VNb3 (P4/mmm, tetragonal) | r2SCAN | volumetric mass density 8.091 g cm⁻³ | avg. NN distance rNN 2.801 angstrom | unit-cell parameter a 4.564 angstrom | c lattice constant 3.247 angstrom | mean bond length between the Nb site and its 8 nearest neighbours 2.801 angstrom
Mg3PtZn2 (P4/mmm, tetragonal) | r2SCAN | volumetric mass density 6.616 g cm⁻³ | avg. NN distance rNN 2.770 angstrom | unit-cell parameter a 3.288 angstrom | c lattice constant 9.256 angstrom | mean bond length between the Zn site and its 14 nearest neighbours 3.002 angstrom
Y3Ni2Ag (P4/mmm) | r2SCAN | volumetric mass density 6.590 g cm⁻³ | avg. NN distance rNN 2.956 angstrom | unit-cell parameter a 3.429 angstrom | c lattice constant 10.54 angstrom | mean bond length between the Ag site and its 8 nearest neighbours 3.127 angstrom
WMoPtAl (F-43m) | r2SCAN | volumetric mass density 13.70 g cm⁻³ | avg. NN distance rNN 2.703 angstrom | unit-cell parameter a 6.243 angstrom | mean bond length between the Pt site and its 8 nearest neighbours 2.703 angstrom
Ag2PbTiS2Se2 (C2, monoclinic) | PBEsol | volumetric mass density 6.171 g cm⁻³ | avg. NN distance rNN 2.427 angstrom | unit-cell parameter a 10.06 angstrom | lattice parameter b 6.951 angstrom | c lattice constant 6.535 angstrom | interaxial angle β in the conventional cell 125.3 degrees
Cu3PSe4 (copper selenophosphate) (P-43m, cubic), +0.5% biaxial strain in the (001) plane | r2SCAN | volumetric mass density 5.423 g cm⁻³ | avg. NN distance rNN 2.350 angstrom | min. Cu–1NN distance 2.388 angstrom | largest Cu–ligand distance in the first coordination shell 2.391 angstrom | strain perpendicular to the (001) plane -0.664 %
AlPt2Si2 (C2/m) | r2SCAN | volumetric mass density 9.769 g cm⁻³ | avg. NN distance rNN 2.446 angstrom | unit-cell parameter a 5.492 angstrom | lattice parameter b 6.880 angstrom | c lattice constant 4.519 angstrom | interaxial angle β in the conventional cell 109.5 degrees
TlCu3O2 (P-3m1, trigonal) | HSE06 | volumetric mass density 6.614 g cm⁻³ | avg. NN distance rNN 2.079 angstrom | unit-cell parameter a 5.433 angstrom | mean bond length between the Tl site and its 18 nearest neighbours 3.403 angstrom
L12 MnNi3 (Pm-3m), +2% uniaxial strain along [001] | r2SCAN | volumetric mass density 8.535 g cm⁻³ | avg. NN distance rNN 2.492 angstrom | min. Ni–1NN distance 2.492 angstrom | largest Ni–ligand distance in the first coordination shell 2.526 angstrom | average transverse strain -0.672 %
In4AlN2P3 (R3m, rhombohedral) | r2SCAN | volumetric mass density 4.966 g cm⁻³ | avg. NN distance rNN 2.245 angstrom | unit-cell parameter a 3.850 angstrom | c lattice constant 47.46 angstrom | mean bond length between the P site and its 4 nearest neighbours 2.460 angstrom
LaYSc2Au4Al4 (C2/m, monoclinic) | r2SCAN | volumetric mass density 8.134 g cm⁻³ | avg. NN distance rNN 2.754 angstrom | unit-cell parameter a 16.27 angstrom | lattice parameter b 4.464 angstrom | c lattice constant 7.758 angstrom | interaxial angle β in the conventional cell 118.4 degrees
Hf2MoPd (P4/mmm) | r2SCAN | volumetric mass density 12.86 g cm⁻³ | avg. NN distance rNN 2.847 angstrom | unit-cell parameter a 3.326 angstrom | c lattice constant 6.530 angstrom | mean bond length between the Hf site and its 14 nearest neighbours 3.053 angstrom
ordered CrSe1.5S0.5 (Cm, monoclinic) | rVV10 (remark: doubtful) | volumetric mass density 5.378 g cm⁻³ | avg. NN distance rNN 2.388 angstrom | unit-cell parameter a 26.09 angstrom | lattice parameter b 3.221 angstrom | c lattice constant 5.603 angstrom | interaxial angle β in the conventional cell 101.9 degrees
Au3NbSeTe3 (R3m, rhombohedral) | r2SCAN | volumetric mass density 7.893 g cm⁻³ | avg. NN distance rNN 2.617 angstrom | unit-cell parameter a 8.706 angstrom | c lattice constant 11.02 angstrom | mean bond length between the Au site and its 6 nearest neighbours 2.830 angstrom
BaLaGa4 (P6/mmm, hexagonal) | r2SCAN | volumetric mass density 5.845 g cm⁻³ | avg. NN distance rNN 2.838 angstrom | unit-cell parameter a 4.360 angstrom | c lattice constant 9.580 angstrom | mean bond length between the Ga site and its 7 nearest neighbours 3.021 angstrom
CsLiZrF6 (P312, trigonal) | r2SCAN | volumetric mass density 3.417 g cm⁻³ | avg. NN distance rNN 2.130 angstrom | unit-cell parameter a 5.451 angstrom | c lattice constant 6.517 angstrom | mean bond length between the Zr site and its 6 nearest neighbours 2.016 angstrom
Pb3CdSTe3 (Amm2, orthorhombic) | r2SCAN | volumetric mass density 7.184 g cm⁻³ | avg. NN distance rNN 2.853 angstrom | unit-cell parameter a 4.534 angstrom | lattice parameter b 12.10 angstrom | c lattice constant 9.678 angstrom | mean bond length between the Cd site and its 4 nearest neighbours 2.874 angstrom
ordered AgIn0.25Ga0.75Sb (Pm, monoclinic) | PBEsol | volumetric mass density 8.073 g cm⁻³ | avg. NN distance rNN 2.856 angstrom | unit-cell parameter a 6.648 angstrom | lattice parameter b 5.710 angstrom | c lattice constant 6.733 angstrom | interaxial angle β in the conventional cell 90.69 degrees
NbTi2CN2 (Amm2, orthorhombic) | r2SCAN | volumetric mass density 6.053 g cm⁻³ | avg. NN distance rNN 2.187 angstrom | unit-cell parameter a 2.750 angstrom | lattice parameter b 2.958 angstrom | c lattice constant 15.43 angstrom | mean bond length between the Ti site and its 6 nearest neighbours 2.192 angstrom
InGa5N6 (P3m1, trigonal) | r2SCAN | volumetric mass density 6.291 g cm⁻³ | avg. NN distance rNN 1.953 angstrom | unit-cell parameter a 3.235 angstrom | c lattice constant 15.95 angstrom | mean bond length between the N site and its 4 nearest neighbours 1.987 angstrom
Au2Cu (P4/nmm, tetragonal) | PBEsol | volumetric mass density 16.74 g cm⁻³ | avg. NN distance rNN 2.661 angstrom | unit-cell parameter a 2.895 angstrom | c lattice constant 10.84 angstrom | mean first-shell distance ⟨R⟩ for the Au site 2.859 angstrom
ordered Ba1.5Ca0.5SnBi (Fmmm, orthorhombic) | r2SCAN | volumetric mass density 6.391 g cm⁻³ | avg. NN distance rNN 3.639 angstrom | unit-cell parameter a 9.661 angstrom | lattice parameter b 10.89 angstrom | c lattice constant 10.94 angstrom | mean nearest-neighbour (NN) distance of calcium for a coordination number of 12 3.716 angstrom
Ta2FeCoCu4 (Cmmm, orthorhombic) | r2SCAN | volumetric mass density 12.07 g cm⁻³ | avg. NN distance rNN 2.494 angstrom | unit-cell parameter a 4.989 angstrom | lattice parameter b 8.073 angstrom | c lattice constant 4.992 angstrom | mean bond length between the Cu site and its 12 nearest neighbours 2.619 angstrom
SrRhAs (P63/mmc, hexagonal) | r2SCAN | volumetric mass density 6.357 g cm⁻³ | avg. NN distance rNN 2.719 angstrom | unit-cell parameter a 4.182 angstrom | c lattice constant 9.156 angstrom | mean bond length between the Rh site and its 3 nearest neighbours 2.414 angstrom